Q: What does DFT (r2SCAN) give for ZrO2 (space group Pca21)?
A: The 1D RMS atomic displacement (O, 0 K) is 5.3 pm, the 1D RMS atomic displacement (O, 300 K) is 7.2 pm, the 1D RMS atomic displacement (Zr, 0 K) is 3.2 pm and the 1D RMS atomic displacement (Zr, 300 K) is 5.7 pm.